Calculated properties

- SiC [P42/mnm], +1.6% biaxial strain in the (001) plane: TASK calculated bandgap 2.91 eV; vs measured: unstrained SiC (8H, P63mc): band gap = 2.86 eV (indirect, exciton gap)
- monoclinic Sn2Ge2Se3Te [Pm], +1.5% uniaxial strain along [010]: DD-RSH-CAM calculated bandgap 0.88 eV
- SrThBr6 [R-3], +1% biaxial strain in the (0001) plane: B1WC calculated bandgap 5.45 eV
- Ag3Sb [Pmmn], +2.25% biaxial strain in the (010) plane: r²SCAN calculated bandgap 0.00 eV; vs measured: unstrained Ag3Sb (phase not stated): band gap = 0 eV (metallic, no gap)